With HSE06 hybrid DFT, we obtain for Mn6C (space group P-31m) an elastic stiffness coefficient c44 of 190.3 GPa, a Voigt-Reuss-Hill Poisson ratio ν_VRH of 0.273, a longitudinal acoustic velocity (polycrystalline average) of 8.285 km s⁻¹, a polycrystalline transverse sound velocity of 4.628 km s⁻¹ and a Θ_D (elastic) of 723.1 K.
With PET-OMat-S (machine-learned potential), we obtain for Ta4Ir (space group I4/m) an elastic stiffness coefficient c44 of 83.20 GPa, a Voigt-Reuss-Hill Poisson ratio ν_VRH of 0.347, a longitudinal acoustic velocity (polycrystalline average) of 4.307 km s⁻¹, a polycrystalline transverse sound velocity of 2.083 km s⁻¹ and a Θ_D (elastic) of 269.2 K.
With PET-MAD-S 1.6 (machine-learned potential), we obtain for Cs2SH2Br4 (space group I4/mmm) an elastic stiffness coefficient c44 of 4.90 GPa, a Voigt-Reuss-Hill Poisson ratio ν_VRH of 0.269, a longitudinal acoustic velocity (polycrystalline average) of 2.136 km s⁻¹, a polycrystalline transverse sound velocity of 1.202 km s⁻¹ and a Θ_D (elastic) of 124.5 K.
With MACE-MPA-0 (machine-learned potential), we obtain for Ag2CuSiTe4 (space group I-42m) an elastic stiffness coefficient c44 of 16.47 GPa, a Voigt-Reuss-Hill Poisson ratio ν_VRH of 0.363, a longitudinal acoustic velocity (polycrystalline average) of 3.150 km s⁻¹, a polycrystalline transverse sound velocity of 1.458 km s⁻¹ and a Θ_D (elastic) of 157.7 K.
With MACE-MPA-0 (machine-learned potential), we obtain for SrPbTeO6 (space group P312) an elastic stiffness coefficient c44 of 31.22 GPa, a Voigt-Reuss-Hill Poisson ratio ν_VRH of 0.294, a longitudinal acoustic velocity (polycrystalline average) of 4.656 km s⁻¹, a polycrystalline transverse sound velocity of 2.515 km s⁻¹ and a Θ_D (elastic) of 331.5 K.
With PET-MAD-S 1.6 (machine-learned potential), we obtain for Zn2SnSiAs4 (space group I-42m) an elastic stiffness coefficient c44 of 49.81 GPa, a Voigt-Reuss-Hill Poisson ratio ν_VRH of 0.249, a longitudinal acoustic velocity (polycrystalline average) of 4.678 km s⁻¹, a polycrystalline transverse sound velocity of 2.703 km s⁻¹ and a Θ_D (elastic) of 312.9 K.
Calculations on PdNiAu6 (space group I4/mmm) with PET-OMat-S (machine-learned potential) yield an elastic stiffness coefficient c44 of 40.13 GPa, a Voigt-Reuss-Hill Poisson ratio ν_VRH of 0.434, a longitudinal acoustic velocity (polycrystalline average) of 3.191 km s⁻¹, a polycrystalline transverse sound velocity of 1.090 km s⁻¹ and a Θ_D (elastic) of 144.3 K.
With MACE-MPA-0 (machine-learned potential), we obtain for Ba3La6CoIr2 (space group P-31m) an elastic stiffness coefficient c44 of 8.57 GPa, a Voigt-Reuss-Hill Poisson ratio ν_VRH of 0.307, a longitudinal acoustic velocity (polycrystalline average) of 2.523 km s⁻¹, a polycrystalline transverse sound velocity of 1.331 km s⁻¹ and a Θ_D (elastic) of 130.5 K.
Calculations on RuPdSb (space group F-43m) with HSE06 hybrid DFT yield an elastic stiffness coefficient c44 of 57.53 GPa, a Voigt-Reuss-Hill Poisson ratio ν_VRH of 0.346, a longitudinal acoustic velocity (polycrystalline average) of 4.952 km s⁻¹, a polycrystalline transverse sound velocity of 2.402 km s⁻¹ and a Θ_D (elastic) of 305.8 K.
With DFT (PBEsol), we obtain for ZrRuOsAl (space group F-43m) (at the lattice parameters of ZrRuFeAl) an elastic stiffness coefficient c44 of 117.0 GPa, a Voigt-Reuss-Hill Poisson ratio ν_VRH of 0.328, a longitudinal acoustic velocity (polycrystalline average) of 6.059 km s⁻¹, a polycrystalline transverse sound velocity of 3.069 km s⁻¹ and a Θ_D (elastic) of 421.7 K.
With DFT (PBEsol), we obtain for SrBiFeSnO6 (space group R3) (at the lattice parameters of SrBiFeTiO6) an elastic stiffness coefficient c44 of 70.78 GPa, a maximum local spin moment of 3.842 Bohr magnetons, a Voigt-Reuss-Hill Poisson ratio ν_VRH of 0.336, a longitudinal acoustic velocity (polycrystalline average) of 5.862 km s⁻¹, a polycrystalline transverse sound velocity of 2.917 km s⁻¹ and a Θ_D (elastic) of 423.9 K.
Calculations on In4GaScN6 (space group P3) with SevenNet-l3i5+D3(BJ) (machine-learned potential) yield an elastic stiffness coefficient c44 of 46.58 GPa, a Voigt-Reuss-Hill Poisson ratio ν_VRH of 0.337, a longitudinal acoustic velocity (polycrystalline average) of 5.729 km s⁻¹, a polycrystalline transverse sound velocity of 2.843 km s⁻¹ and a Θ_D (elastic) of 387.6 K.